Computed values

| Formula | Space group | Case | Theory | Result |
|---|---|---|---|---|
| PbVF6 | #225 | element: K | r²SCAN+U | average binding energy of interstitial K 3.68 eV atom⁻¹; average open-circuit voltage (OCV) for K insertion 3.68 V; volumetric swelling on potassium uptake 0.9 %; energy of the K-filled structure relative to competing phases 63 meV atom⁻¹; magnitude of the volume change per added K atom 1.4 Å³ |
| K2WF7 | #4 | element: K | r²SCAN+U | average binding energy of interstitial K 3.10 eV atom⁻¹; average open-circuit voltage (OCV) for K insertion 3.10 V; volumetric swelling on potassium uptake -3.1 %; inserted K per f.u. 1; energy of the K-filled structure relative to competing phases -48 meV atom⁻¹ |